Computed values

According to SevenNet-0 (machine-learned potential), O4SiSn [C2/m, No. 12] has a heat of formation of -2.1 eV/atom.